{"compound": "NaLuPo2", "space_group": "R-3m", "system": "+0.8% uniaxial strain along [11-20]", "method": "DD-PBE0", "calculated energy gap [eV]": 1.7}
{"compound": "W3Mo5", "space_group": "P-4m2", "method": "HISS", "remark": "doubtful: the average over energy may be far from the value at the Fermi level itself, and can even change the other way", "DOS within ~0.2 eV of EF [states/eV per atom]": 0.319}